DFT (r2SCAN) gives a Mo₂PtN(101̄0) slab [P6₃/mmc, hexagonal] a surface energy σ of 2.08 J m-2.

DFT (r2SCAN) gives a neutral missing S atom (v(S)) in Rb₃La₂AuS₄ [R3̄m, rhombohedral] (under sulfur-rich conditions) a formation energy E_f of 5.20 eV.

DFT (r2SCAN) gives ZnTa2O6 [P321] a shear modulus G of 60 GPa and an E-modulus of 161 GPa.

DFT (r2SCAN) gives a Ti₃AgAu₂Al₃(311) slab [Cmcm, orthorhombic] a surface energy σ of 1.27 J m-2.

DFT (r2SCAN) gives Co₂ZnB₂ [Cmmm, orthorhombic] a maximum local moment m_max of 0.85 μ_B, a spontaneous magnetization of 0.00 T, a spin polarization ratio at the Fermi energy (absolute value) of 0.00 % and a magnetic energy difference ΔE = E_other − E_FM (lowest-energy other order) of -23 meV per magnetic atom.

r2SCAN+U ΔSCF, scaled to measurement predicts that Ba₂Hf₃O₈ [C2/m, monoclinic] has an estimated position of the lowest-energy 4f–5d absorption of trivalent cerium of 3.86 eV.

DFT (r2SCAN) gives TiCoAs [Pnma, orthorhombic] a shear modulus G of 103 GPa and an E-modulus of 263 GPa.

DFT (r2SCAN) predicts that Sc₄Zr₆C₈SCl₃ [P3̄m1, trigonal] has a magnetization M of 0.00 μB/atom.

r2SCAN+rVV10 predicts that an ordered La₂Te₁.₅S₁.₅(111) slab [Pmc2₁, orthorhombic] has a surface energy σ of 0.76 J m-2.

r2SCAN+U+rVV10 gives a Fe(NO₃)₂(012) slab [Pbca, orthorhombic] a surface energy σ of 0.37 J m-2.

DFT (r2SCAN) predicts that a neutral missing Al atom (v(Al)) in NbPtAl [F4̄3m, cubic] (under aluminum-rich conditions) has a formation energy E_f of 4.35 eV.

DFT (r2SCAN) gives a MgHfAs₂(010) slab [Pnnm, orthorhombic] a work function of 5.02 eV.